- Ba4SeTe3 (Cmmm), -1.6% biaxial strain in the (001) plane: revM11 calculated lowest direct bandgap 6.660 eV
- Zn3HgSeTe3 (R3m, no. 160): HSE06 calculated lowest direct bandgap 0.715 eV, harmonic average of the effective mass of holes over crystal directions 0.212 m_0
- VAg3Se4 (P-43m, no. 215): SCAN calculated lowest direct bandgap 0.918 eV
- ZnBeO2 (I-42d, no. 122), +1.5% biaxial strain parallel to (100): DD-RSH-CAM calculated lowest direct bandgap 6.194 eV